Computed values

Compound & Symmetry & Case & Functional & Remark & Defect formation enthalpy ΔH_f [eV] \\
\hline
ordered Ge₀.₄Si₀.₆ & Imma & neutral Va(Ge) (next to 2 Ge and 2 Si), 50-atom cell, Ge-rich & SevenNet-0 (machine-learned potential) & - & 1.90 \\
LaTiO₃ & P1̄ & neutral Va(La), 30-atom cell, from the pure elements & HSE06 hybrid DFT & doubtful: it includes the strain energy of another functional's geometry & 4.31 \\